Simulation summary

amorphous HfO2 with 6.7 OH per 100 Å² of surface, tetraisopropoxohafnium adsorbed on a full inhibitor layer of aniline (bound by aniline + OH* → C6H6N* + H2O; 4.2 per nm²), less one molecule per cell,, 1.19 nm² supercell by transition-state theory on optB88-vdW//r2SCAN+rVV10 (remark: not checked against measurements; crowded by its periodic images; one patch of a glass that a learned potential made; with estimated vibrations) -> Arrhenius activation energy for molecular desorption (250 °C) 1.30 eV, base-10 logarithm of the rate constant for desorption of the intact molecule in s⁻¹ at 150 °C 4.4, base-10 logarithm of the rate constant for desorption of the intact molecule in s⁻¹ at 250 °C 7.3, base-10 logarithm of the rate constant for desorption of the intact molecule in s⁻¹ at 350 °C 9.3
bare copper(111), RuO4 adsorbed on a full inhibitor layer of butyl(dimethylamino)dimethylsilane (bound by SiMe2(nBu)(NMe2) → SiC8H20N* + ½ H2; 1.3 per nm²), less one molecule per cell,, 1.48 nm² supercell by transition-state theory on optB88-vdW//r2SCAN+rVV10 (remark: not checked against measurements; a better pose may have been missed; with estimated vibrations) -> Arrhenius activation energy for molecular desorption (250 °C) 2.94 eV, base-10 logarithm of the rate constant for desorption of the intact molecule in s⁻¹ at 150 °C -18.0, base-10 logarithm of the rate constant for desorption of the intact molecule in s⁻¹ at 250 °C -11.3, base-10 logarithm of the rate constant for desorption of the intact molecule in s⁻¹ at 350 °C -6.8
bare TiN(100), H2O adsorbed on a full inhibitor layer of butanal (bound by butanal → C4H7O* + ½ H2; 5.6 per nm²), 1.78 nm² cell by transition-state theory on optB88-vdW//r2SCAN+rVV10 (remark: r2SCAN+rVV10 missed its lab check on layers' densities and losses; includes a rearrangement of the surface) -> Arrhenius activation energy for molecular desorption (250 °C) 1.00 eV, base-10 logarithm of the rate constant for desorption of the intact molecule in s⁻¹ at 150 °C 5.0, base-10 logarithm of the rate constant for desorption of the intact molecule in s⁻¹ at 250 °C 7.3, base-10 logarithm of the rate constant for desorption of the intact molecule in s⁻¹ at 350 °C 8.9, base-10 logarithm of the rate constant for desorption of the intact molecule in s⁻¹ at 450 °C 10.0
Si(100)(2×1) saturated with one NH2/H pair per dimer (all NH2 on one side of the row), HfCl4 adsorbed on a full inhibitor layer of butanethiol (bound by BuSH + NH2* → C4H9S* + NH3; 3.4 per nm²), less one molecule per cell,, 1.18 nm² supercell by transition-state theory on r2SCAN+rVV10 (remark: not checked against measurements; with estimated vibrations) -> Arrhenius activation energy for molecular desorption (250 °C) 1.40 eV, base-10 logarithm of the Arrhenius A factor for non-dissociative desorption in s⁻¹ at 250 °C 18.2, base-10 logarithm of the rate constant for desorption of the intact molecule in s⁻¹ at 150 °C 1.5, base-10 logarithm of the rate constant for desorption of the intact molecule in s⁻¹ at 250 °C 4.7, base-10 logarithm of the rate constant for desorption of the intact molecule in s⁻¹ at 350 °C 6.9
hydroxylated m-ZrO2(-111) slab carrying 4.5 bridging OH per nm², tetrakis(dimethylamido)zirconium adsorbed on a full inhibitor layer of aniline (bound by aniline + OH* → C6H6N* + H2O; 2.3 per nm²), less one molecule per cell,, 1.33 nm² supercell by transition-state theory on HSE06-D3(BJ)//r2SCAN+rVV10 (remark: not checked against measurements; with estimated vibrations) -> Arrhenius activation energy for molecular desorption (250 °C) 2.22 eV, base-10 logarithm of the rate constant for desorption of the intact molecule in s⁻¹ at 150 °C -1.2, base-10 logarithm of the rate constant for desorption of the intact molecule in s⁻¹ at 250 °C 3.9, base-10 logarithm of the rate constant for desorption of the intact molecule in s⁻¹ at 350 °C 7.3
bare cubic TaN(100), distorted, MoCl5 adsorbed on a full inhibitor layer of butylphosphonic acid (bound by BuPO3H2 → PC4H10O3* + ½ H2; 5.2 per nm²), 1.54 nm² cell by transition-state theory on optB88-vdW//r2SCAN+rVV10 (remark: not checked against measurements; each molecule is taken to wait as the bound ion; its electronic state is in doubt; the adsorbed precursor is ionized, so this holds only at about one per cell; the ideal slab's distortion is peculiar to this cell; with estimated vibrations) -> Arrhenius activation energy for molecular desorption (400 °C) 1.85 eV, base-10 logarithm of the rate constant for desorption of the intact molecule in s⁻¹ at 250 °C -1.1, base-10 logarithm of the rate constant for desorption of the intact molecule in s⁻¹ at 400 °C 3.0, base-10 logarithm of the rate constant for desorption of the intact molecule in s⁻¹ at 550 °C 5.5
bare tungsten(110), tetrakis(dimethylamido)hafnium adsorbed on a full inhibitor layer of FC6H4NH2 (bound by FC6H4NH2 → C6H5NF* + ½ H2; 2.7 per nm²), 1.48 nm² supercell by transition-state theory on optB88-vdW//r2SCAN+rVV10 (remark: not checked against measurements; with estimated vibrations) -> Arrhenius activation energy for molecular desorption (250 °C) 1.08 eV, base-10 logarithm of the rate constant for desorption of the intact molecule in s⁻¹ at 150 °C 6.2, base-10 logarithm of the rate constant for desorption of the intact molecule in s⁻¹ at 250 °C 8.7, base-10 logarithm of the rate constant for desorption of the intact molecule in s⁻¹ at 350 °C 10.4
methylated amorphous SiO2 (a model of SiOCH), with 2.8 Si-CH3 and 1.4 OH per nm², bis(ethylcyclopentadienyl)ruthenium adsorbed on a full inhibitor layer of (3-aminopropyl)triethoxysilane (bound by APTES + H* → SiC7H18NO2* + C2H6O; 0.7 per nm²), 1.45 nm² cell by transition-state theory on r2SCAN+rVV10 (remark: not checked against measurements; one patch of a glass that a learned potential made; the slab may have a lower form; with estimated vibrations) -> Arrhenius activation energy for molecular desorption (250 °C) 0.70 eV, base-10 logarithm of the Arrhenius A factor for non-dissociative desorption in s⁻¹ at 250 °C 18.2, base-10 logarithm of the rate constant for desorption of the intact molecule in s⁻¹ at 150 °C 9.9, base-10 logarithm of the rate constant for desorption of the intact molecule in s⁻¹ at 250 °C 11.5, base-10 logarithm of the rate constant for desorption of the intact molecule in s⁻¹ at 350 °C 12.6
bare tantalum(110), MoF6 adsorbed, 1.23 nm² supercell by transition-state theory on r2SCAN+rVV10 (remark: the adsorbed molecule has a nearly broken bond) -> Arrhenius activation energy for molecular desorption (250 °C) 4.20 eV, base-10 logarithm of the Arrhenius A factor for non-dissociative desorption in s⁻¹ at 250 °C 15.5, base-10 logarithm of the rate constant for desorption of the intact molecule in s⁻¹ at 150 °C -34.6, base-10 logarithm of the rate constant for desorption of the intact molecule in s⁻¹ at 250 °C -25.0, base-10 logarithm of the rate constant for desorption of the intact molecule in s⁻¹ at 350 °C -18.5, base-10 logarithm of the rate constant for desorption of the intact molecule in s⁻¹ at 450 °C -13.9
hydroxylated rutile SnO2 (110) slab with 4.7 terminal OH/nm² and 4.7 bridging OH/nm², RuO4 adsorbed, 1.29 nm² supercell by transition-state theory on optB88-vdW//r2SCAN+rVV10 (remark: not checked against measurements; sensitive to the slab's thickness) -> Arrhenius activation energy for molecular desorption (250 °C) 0.38 eV, base-10 logarithm of the rate constant for desorption of the intact molecule in s⁻¹ at 150 °C 10.8, base-10 logarithm of the rate constant for desorption of the intact molecule in s⁻¹ at 250 °C 11.7, base-10 logarithm of the rate constant for desorption of the intact molecule in s⁻¹ at 350 °C 12.3, base-10 logarithm of the rate constant for desorption of the intact molecule in s⁻¹ at 450 °C 12.6
amorphous WO3 with 4.1 OH per nm² (a model of tungsten's native oxide), tetrakis(dimethylamido)hafnium adsorbed on a full inhibitor layer of 3-hexyne (bound by hexyne + H* → C6H11*; 2.7 per nm²), less one molecule per cell,, 1.46 nm² cell by transition-state theory on HSE06-D3(BJ)//r2SCAN+rVV10 (remark: not checked against measurements; one patch of a glass that a learned potential made; with estimated vibrations) -> Arrhenius activation energy for molecular desorption (250 °C) 0.94 eV, base-10 logarithm of the rate constant for desorption of the intact molecule in s⁻¹ at 150 °C 7.9, base-10 logarithm of the rate constant for desorption of the intact molecule in s⁻¹ at 250 °C 10.0, base-10 logarithm of the rate constant for desorption of the intact molecule in s⁻¹ at 350 °C 11.5
bare molybdenum(110), MoF6 adsorbed on a full inhibitor layer of trimethoxy(propyl)silane (bound by Si(nPr)(OMe)3 → SiC5H13O2* + CH2O* + ½ H2; 2.0 per nm²), less one molecule per cell,, 1.54 nm² supercell by transition-state theory on r2SCAN+rVV10 (remark: not checked against measurements; the reference layer relaxed to a lower form; with estimated vibrations) -> Arrhenius activation energy for molecular desorption (400 °C) 4.89 eV, base-10 logarithm of the Arrhenius A factor for non-dissociative desorption in s⁻¹ at 400 °C 16.2, base-10 logarithm of the rate constant for desorption of the intact molecule in s⁻¹ at 250 °C -30.9, base-10 logarithm of the rate constant for desorption of the intact molecule in s⁻¹ at 400 °C -20.4, base-10 logarithm of the rate constant for desorption of the intact molecule in s⁻¹ at 550 °C -13.7
wurtzite CoO(0001) with 5.7 bridging OH per nm² (a model of cobalt's native oxide), bis(acetylacetonato)dicarbonylruthenium adsorbed, 1.40 nm² cell by transition-state theory on r2SCAN+rVV10 (remark: not checked against measurements; a lower, reacted state exists) -> Arrhenius activation energy for molecular desorption (250 °C) 0.96 eV, base-10 logarithm of the Arrhenius A factor for non-dissociative desorption in s⁻¹ at 250 °C 18.8, base-10 logarithm of the rate constant for desorption of the intact molecule in s⁻¹ at 150 °C 7.4, base-10 logarithm of the rate constant for desorption of the intact molecule in s⁻¹ at 250 °C 9.6, base-10 logarithm of the rate constant for desorption of the intact molecule in s⁻¹ at 350 °C 11.0, base-10 logarithm of the rate constant for desorption of the intact molecule in s⁻¹ at 450 °C 12.1
bare ruthenium(0001), tris(acetylacetonato)iridium adsorbed, 1.57 nm² supercell by transition-state theory on rev-vdW-DF2//r2SCAN+rVV10 (remark: this method missed its lab check on desorption; crowded by its periodic images; the adsorbed molecule has a nearly broken bond) -> Arrhenius activation energy for molecular desorption (250 °C) 3.64 eV, base-10 logarithm of the rate constant for desorption of the intact molecule in s⁻¹ at 150 °C -20.6, base-10 logarithm of the rate constant for desorption of the intact molecule in s⁻¹ at 250 °C -12.3, base-10 logarithm of the rate constant for desorption of the intact molecule in s⁻¹ at 350 °C -6.6, base-10 logarithm of the rate constant for desorption of the intact molecule in s⁻¹ at 450 °C -2.6
hydroxylated wurtzite ZnO(0001), with 5.6 bridging OH per nm², MoF6 adsorbed, 1.08 nm² cell by transition-state theory on HSE06-D3(BJ)//r2SCAN+rVV10 (remark: not checked against measurements; includes a rearrangement of the surface; the polar slab has an unscreened field) -> Arrhenius activation energy for molecular desorption (250 °C) 3.31 eV, base-10 logarithm of the rate constant for desorption of the intact molecule in s⁻¹ at 150 °C -22.1, base-10 logarithm of the rate constant for desorption of the intact molecule in s⁻¹ at 250 °C -14.5, base-10 logarithm of the rate constant for desorption of the intact molecule in s⁻¹ at 350 °C -9.4, base-10 logarithm of the rate constant for desorption of the intact molecule in s⁻¹ at 450 °C -5.7
a-TiO2 (4.1 OH/nm²) bearing O-MoO2Br* from O-H* + MoO2Br2 → O-MoO2Br* + HBr, H2 adsorbed, 1.46 nm² supercell by transition-state theory on optB88-vdW//r2SCAN+rVV10 (remark: not checked against measurements; one patch of a glass that a learned potential made; the precursor's own reaction is doubtful) -> Arrhenius activation energy for molecular desorption (250 °C) 0.03 eV, base-10 logarithm of the rate constant for desorption of the intact molecule in s⁻¹ at 150 °C 12.2, base-10 logarithm of the rate constant for desorption of the intact molecule in s⁻¹ at 250 °C 12.2, base-10 logarithm of the rate constant for desorption of the intact molecule in s⁻¹ at 350 °C 12.3, base-10 logarithm of the rate constant for desorption of the intact molecule in s⁻¹ at 450 °C 12.3
bare iridium(111), MoCl5 adsorbed on a full inhibitor layer of aniline (bound by aniline → aniline*; 1.3 per nm²), less one molecule per cell,, 1.59 nm² supercell by transition-state theory on r2SCAN+rVV10 (remark: not checked against measurements; with estimated vibrations) -> Arrhenius activation energy for molecular desorption (400 °C) 4.29 eV, base-10 logarithm of the Arrhenius A factor for non-dissociative desorption in s⁻¹ at 400 °C 19.1, base-10 logarithm of the rate constant for desorption of the intact molecule in s⁻¹ at 250 °C -22.3, base-10 logarithm of the rate constant for desorption of the intact molecule in s⁻¹ at 400 °C -13.0, base-10 logarithm of the rate constant for desorption of the intact molecule in s⁻¹ at 550 °C -7.2
disordered RuO2 layer on Ru(0001), with 3.8 OH per nm² (a model of ruthenium's native oxide), tetrakis(dimethylamido)hafnium adsorbed on a full inhibitor layer of 3-hexyne (bound by hexyne → C6H10*; 0.6 per nm²), 1.57 nm² cell by transition-state theory on optB88-vdW//r2SCAN+rVV10 (remark: not checked against measurements; its electronic state is in doubt; one patch of a glass that a learned potential made; with estimated vibrations) -> Arrhenius activation energy for molecular desorption (250 °C) 2.91 eV, base-10 logarithm of the rate constant for desorption of the intact molecule in s⁻¹ at 150 °C -12.5, base-10 logarithm of the rate constant for desorption of the intact molecule in s⁻¹ at 250 °C -5.8, base-10 logarithm of the rate constant for desorption of the intact molecule in s⁻¹ at 350 °C -1.4